First-principles data

## C5H14Cl2N2O3Pt (space group P-1)
r2SCAN+rVV10 results
heat of formation: -0.38 eV/atom

## wurtzite indium antimonide
r2SCAN+rVV10 results
K/G: 2.06
longitudinal acoustic velocity: 3.65 km s⁻¹
transverse speed of sound: 1.98 km s⁻¹
mean acoustic wave velocity: 2.21 km s⁻¹
θ_D: 202 K
κ_min: 0.40 W m-1 K-1
experimental value: InSb (F-43m): longitudinal speed of sound 3.7 km/s, transverse speed of sound 1.91 km/s (293 K), Debye temperature 200 K (calorimetric, limit at 0 K)

## Ba2Pt6GeSb (space group R-3m)
r²SCAN results
4p orbital population per Ge atom (occupied states): 2.9
occupied Ge 4p band center relative to the Fermi level: -4.29 eV
5s orbital population per Sb atom (occupied states): 1.5
occupied Sb 5s band center relative to the Fermi level: -11.05 eV
5p orbital population per Sb atom (occupied states): 3.7
occupied Sb 5p band center relative to the Fermi level: -4.47 eV

## Ca-Zn compound Ca3Zn4 (space group Cmcm)
r²SCAN results
reflectivity at 450 nm: 55 %
reflectivity at 550 nm: 65 %
reflectivity at 633 nm: 69 %
reflectivity at 650 nm: 69 %

## rubidium silver cobalt chloride RbAgCoCl6 (space group C2)
r2SCAN+U+rVV10 results
conduction-band density-of-states effective mass: 15 m_0
effective conduction band density of states (300 K): 1.5e+21 cm^-3
energy of the next same-spin conduction band above the lowest conduction band: 0.04 eV
effective mass of a hole (m*_h): 6.5 m_0
density-of-states mass m_d* for holes: 10 m_0
effective DOS N_v (T = 300 K): 8.1e+20 cm^-3

## strontium silicide Sr5Si6 (space group Cmmm)
r²SCAN results
worst-axis resistivity scaling figure of merit ρ_0 × λ: 72.6 ×10⁻¹⁶ Ω m²

## AgScSe2O8 (space group R-3)
r²SCAN results
Se–O nearest-neighbor distance: 1.62 Å
Sc–O nearest-neighbor distance: 2.10 Å
Ag–O nearest-neighbor distance: 2.91 Å

## Cu6Au5Ga (space group Cmmm)
r²SCAN results
density of states at the Fermi level: 0.30 per eV per atom